Computed values

* low-cristobalite SiO2(101) (single-silanol coverage: 4.9 nm⁻²), band of the Si-O stretch of OH bonded to Si (mixed with the bend of OH bonded to Si; motion of the slab's own bonds; 6 modes per cell) at the reacting site before the step O-H* + HfCp(NMe2)3 → O-Hf(C5H5)(NMe2)2* + HNMe2, 1.6 nm² surface cell: rev-vdW-DF2 (remark: such values missed their lab check in r2SCAN+rVV10) harmonic wavenumber (intensity-weighted mean) 894 cm-1
* amorphous In-Ga oxide (In:Ga = 3:1), O atom (bonded to 2 In and 1 Ga; to 2 In and 2 Ga without the defect; 2.48 Å from the defect) at an O vacancy with one H 3.7 Å away (charge -1; as H on metal; the missing O was bonded to 2 In and 1 Ga; the metals nearest to the vacant site are In at 2.0 Å, In at 2.0 Å, In at 3.4 Å, In at 3.4 Å and In at 3.5 Å): DFT-r2SCAN (remark: not checked against measurements; a learned potential made the glass; metals trap two of the electrons, and in HSE06 such forms are almost never as stable as charge +1; without the cell's charged background, about 0.2 eV higher per unit of positive charge; with the core hole its sign may differ) initial-state O 1s binding-energy shift (relative to its element's mean in the defect-free film) -0.24 eV, initial-state O 1s binding-energy shift (relative to the same atom without the defect) -0.66 eV